First-principles data

At the B3LYP-D4/C-PCM level, Al–P bond oxidation in Al(OH)₂(H₂O)-PH₂ (AlP cluster model) by aqueous Br₂ (3 additional explicit water molecules, 1 M etchant, stepwise oxidation) (remark: this method missed its lab check; rough, as its top isn't a saddle; the metal has fewer neighbors than in many solids, so may react far more easily than its film; the metal may hold too few waters; ωB97M-V's barriers on metals are below measured ones) shows an increase in Gibbs energy at 25 °C across the pair of points setting the barrier in ωB97M-V of -5.4 kJ mol⁻¹.